compound  system  theory  remark  result
amorphous SiO2 with 4.1 OH per nm²  C atom (in C4H11O2Si; bonded to 2 H and 2 C) of the adsorbed product of the step O-Si(nPr)(OMe)2* + H2O → O-Si(nPr)(OH)(OMe)* + MeOH (earlier: Si(nPr)(OMe)3 binds at O-H and loses OMe as MeOH), coverage 0.69 per nm²  r²SCAN ΔSCF on r²SCAN+rVV10 geometries  its lab check passed, but had no case like this; one small patch, and a learned potential made the glass; the surface is metastable, as it has a lower form; the product may have lower forms  core-level C 1s binding energy (from the vacuum level of the adsorbate-free surface, calibrated to one measured line) 290.05 eV
bare (110)-oriented molybdenum surface  C atom (in CO; bonded to O, and to 3 Mo of the surface) of the adsorbed product of the step W(CO)6 → W(CO)5* + CO*, adsorbate coverage of 0.89 per nm²  PBEsol ΔSCF on r²SCAN+rVV10 geometries  its lab check passed, but had no case like this; the product may have lower forms  core-level C 1s binding energy (from the Fermi level, calibrated to one measured line) 284.74 eV
bare (0001)-oriented ruthenium surface  C atom (in C2H5Ga; bonded to 3 H and C) of reacted GaEt3 (split into C2H5Ga (on Ru) and 2 × C2H5 (on Ru)), adsorbate coverage of 0.99 per nm²  RPBE ΔSCF on r²SCAN+rVV10 geometries  its lab check passed, but had no case like this; other products may be lower; the hole is probably overscreened in this small cell; a charge-transfer final state, so the main line may lie higher  core-level C 1s binding energy (from the Fermi level, calibrated to one measured line) 284.80 eV
hydroxylated m-HfO₂(1̄11) slab with 2.3 singly coordinated and 2.3 bridge-bonded OH groups per nm² of surface  C atom (bonded to 3 C and Ru; one of 2 alike) of intact adsorbed tricarbonyl(2,3-dimethylbutadiene)ruthenium, adsorbate coverage of 0.76 per nm²  PBEsol ΔSCF on r²SCAN+rVV10 geometries  its lab check passed, but had no case like this  core-level C 1s binding energy (from the vacuum level of the adsorbate-free surface, calibrated to one measured line) 290.94 eV
amorphous Al₂O₃ with a surface OH density of 7.2 nm⁻²  C atom (in C12H33HfN4; bonded to 3 H and C; 3.8 Å above the adsorbate-free surface's top heavy atom; one of 3 alike) of reacted Hf(NEtMe)4 (turned into C12H33HfN4 (with H from the slab, on O)), adsorbate coverage of 0.45 per nm²  r²SCAN ΔSCF on r²SCAN+rVV10 geometries  its lab check passed, but had no case like this; one small patch, and a learned potential made the glass; the surface is metastable, as it has a lower form; other products may be lower  core-level C 1s binding energy (from the vacuum level of the adsorbate-free surface, calibrated to one measured line) 290.13 eV
bare (111)-oriented rhodium surface  C atom (bonded to O and 2 C, and to Rh of the surface; C-O 1.40 Å, C-C 1.44 to 1.51 Å, C-surface Rh 2.08 Å) of intact adsorbed hexafluoroacetylacetone (enol), adsorbate coverage of 1.01 per nm²  PBEsol ΔSCF on r²SCAN+rVV10 geometries  its lab check passed, but had no case like this  core-level C 1s binding energy (from the Fermi level, calibrated to one measured line) 286.02 eV
Si(100)-(2×1) with two H atoms per dimer, one at each end  C atom (in C13H17HfO; bonded to 3 H and C; 6.1 Å above the adsorbate-free surface's top heavy atom) of the adsorbed product of the step Si-H* + Hf(MeCp)2Me(OMe) → Si-Hf(MeCp)2(OMe)* + CH4, adsorbate coverage of 0.85 per nm²  PBEsol ΔSCF on r²SCAN+rVV10 geometries  its lab check passed, but had no case like this; the product may have lower forms  core-level C 1s binding energy (from the vacuum level of the adsorbate-free surface, calibrated to one measured line) 290.64 eV
bare CoSi₂(111) slab whose topmost trilayer is Si–Co–Si  C atom (bonded to 3 H and Si; one of 3 alike) of intact adsorbed SiMe3(OH), adsorbate coverage of 0.91 per nm²  r²SCAN ΔSCF on r²SCAN+rVV10 geometries  its lab check passed, but had no case like this; the hole is probably overscreened in this small cell  core-level C 1s binding energy (from the Fermi level, calibrated to one measured line) 284.57 eV
Ir(111), with a quarter layer of O in fcc hollows (2×2)  C atom (in C9H15Pt; bonded to H, 2 C and Pt, and to Ir of the surface) of the adsorbed product of the step Pt(MeCp)Me3 → C9H15Pt* + H* (Pt(MeCp)Me3 dissociates at a C-H bond of the ring's methyl), coverage 0.98 per nm²  r²SCAN ΔSCF on r²SCAN+rVV10 geometries  its lab check passed, but had no case like this; the product may have lower forms  core-level C 1s binding energy (from the Fermi level, calibrated to one measured line) 284.29 eV
bare (110) face of RuAl  C atom (in C4H4S; bonded to H and 2 C, and to Ru of the surface) of reacted thiophene (rearranged), adsorbate coverage of 1.00 per nm²  r²SCAN ΔSCF on r²SCAN+rVV10 geometries  its lab check passed, but had no case like this; other products may be lower  core-level C 1s binding energy (from the Fermi level, calibrated to one measured line) 284.36 eV